Within r²SCAN+rVV10, Cu_2 on H-terminated Si(100)-(2×1), one H per dimer atom (most stable configuration found, no reaction with the surface) (remark: this method missed its lab check) is found to have an energy per atom relative to the bulk metal of 1.59 eV and a binding energy per atom against free atoms (positive if bound) of 2.55 eV.